Computed values

compound  symmetry  system  method  lowest optical-branch frequency at the BZ center (negative for an imaginary mode) [cm^-1]
Ca₂BiSbO₆  C2/m, No. 12  lattice parameters set to Ca₂InSbO₆ values  SevenNet-0+D3(BJ) (machine-learned potential)  -90.85
Ba₂NbO₄  I4/mmm, No. 139  -  MACE-MPA-0 (machine-learned potential)  69.42